DFT results

Formula	Space group	System	experiment	Theory	Remark	Result
KLiLu2O4	P-3m1, #164	-	-	hybrid DFT (HSE06)	-	εs 16.6
Na14Cu7Ti5Sn2O28	C2/m, #12	-	-	HSE06, on the structure from r2SCAN+U, of the electrons alone, at long wavelengths	-	RI 1.973; birefringence δ 0.406
calcium monoaluminate (CaAl2O4)	R3, #146	-	-	DFT (r2SCAN)	-	εs 4.4
Ca4Pd3Ag	Im-3m	(111) surface	-	DFT (r2SCAN)	-	surface formation energy 0.84 J/m^2
TlLaSe2	R-3m	temperature: 600, bands: hse06, carriers: holes, doping: 19	-	AMSET without the carriers' screening of phonons (r2SCAN's bands fitted to HSE06's, with spin-orbit coupling)	-	hole mobility at 600 K (AMSET) 19 cm2/V·s; AMSET hole mobility along the second-best axis at 600 K 16 cm2/V·s; fraction of hole scattering due to polar phonons in the pure crystal at 600 K 99 %; Fröhlich scattering rate for holes in the pristine material at 600 K 270.5 per ps; μp from AMSET at 600 K and 10¹⁹ holes/cm³ 18 cm2/V·s; AMSET-predicted p-type electrical conductivity at a carrier density of 10¹⁹ cm⁻³ and T = 600 K 29 S/cm
BaSnTe2(10-11) surface	R-3m, #166	-	-	DFT (r2SCAN)	-	surface formation energy 0.26 J/m^2
LiCa3Al6O12	P63mc	-	-	DFT (r2SCAN)	-	shear modulus G 25 GPa; Young's modulus of elasticity 65 GPa
LiNdTe5Se	Pmmn	-	-	r2SCAN, from the Fermi surface	-	mean plasma energy ħω_p 7.31 eV
Zn4GeAs4	P1, #1	-	-	DFT (r2SCAN)	-	calculated density 5.49 g cm⁻³; energy above the convex hull of competing phases 41 meV atom⁻¹; crystal binding energy relative to isolated atoms 2.54 eV/atom
titanium(III) oxyfluoride (TiOF)	Pmn21, #31	-	-	DFT (r2SCAN)	the magnetic order is undecided	largest atomic magnetic moment 0.67 Bohr magnetons; net magnetization 0.34 T; energy gain of the FM state over the most stable alternative spin configuration 1 meV per magnetic atom
Y6Bi5Te7	Pmm2, #25	-	-	r2SCAN+rVV10	-	bulk modulus 62 GPa
KVMoO6	R3m, #160	-	-	r2SCAN+rVV10	-	mean atomic volume 12.8 Å3/atom
Al2Zr2GeO6(BO3)2	C2	(011) surface	-	DFT (r2SCAN)	-	surface formation energy 1.36 J/m^2
Ni2In3SnO8	C2/m, #12	-	-	DFT (r2SCAN)	-	ρ × λ 42.0 10⁻¹⁶ Ω m²; product of bulk resistivity and mean free path along the most favourable axis 38.4 10⁻¹⁶ Ω m²; worst-axis ρλ product 47.6 10⁻¹⁶ Ω m²; transport spin polarization (negative if minority spins dominate) 22 %
LiCuO2	I41/amd, #141	-	-	r2SCAN+U+rVV10, harmonic	-	lowest optical phonon frequency at Γ from r2SCAN+U (negative if imaginary) 213 cm^-1; ω_max(Γ) (r2SCAN+U, no LO-TO splitting) 555 cm^-1; minimum phonon frequency over cell-doubling q-points calculated with r2SCAN+U (negative values indicate imaginary modes) 142 cm^-1; largest imaginary phonon frequency (r2SCAN+U, reported as negative, 0 if none) 0 cm^-1; maximum phonon frequency ω_max calculated with r²SCAN+U 590 cm^-1; centroid of the r2SCAN+U phonon DOS 371 cm^-1
Li3NiIr5Zn	P1, #1	-	-	DFT (r2SCAN)	-	bulk modulus 188 GPa
Ba3LaBi3	R3c, #161	-	-	hybrid DFT (HSE06)	-	calculated Eg^dir 1.02 eV; calculated density 6.83 g cm⁻³; energy above the convex hull of competing phases -26 meV atom⁻¹
ordered Ga0.5Al1.5Se3	P1, #1	-	-	DFT (r2SCAN)	-	formation energy per atom -0.93 eV/atom
rutile niobium(IV) oxide	-	-	-	r2SCAN, with independent particles	-	extinction coefficient k of the film at 193 nm 1.58; n (film, λ = 193 nm) 1.55; thickness for OD 3 at 193 nm 69 nm
ferric niobate (FeNbO4)	P21212, #18	(101) slab	-	r2SCAN+U	-	valence band maximum below the vacuum level 7.19 eV
NaCdBS3	Cc	-	-	DFT (r2SCAN)	-	calculated density 3.23 g cm⁻³; energy above the convex hull of competing phases 35 meV atom⁻¹; crystal binding energy relative to isolated atoms 3.70 eV/atom
PZT 75/25 (Pb4Zr3TiO12)	Pm, #6	gap: HSE06, wavelength: 589, thickness: 500	-	r2SCAN with independent particles and HSE06's gap	-	difference in optical absorption threshold between polarizations 0.04 eV; optical absorption coefficient α at 589 nm 0.00 per μm; theoretical maximum solar cell efficiency for a film 500 nm thick 0.0 %; electronic contribution to the relative permittivity at the independent-particle level 5.39; Abbe number 22.1
molybdenite (molybdenum(IV) sulfide)	P63/mmc, #194	-	density 5 g/cm³ (C7 type, single crystal, X-ray density)	rev-vdW-DF2	-	calculated density 4.95 g cm⁻³; energy above the convex hull of competing phases -291 meV atom⁻¹
Pb2MnUO6	R3, #146	-	-	r2SCAN+U	-	energy gain of the FM state over the most stable alternative spin configuration 1 meV per magnetic atom